Calculated properties

r²SCAN gives ZrVH4 (zirconium vanadium hydride) (No. 123) an energy of formation of -0.44 eV/atom.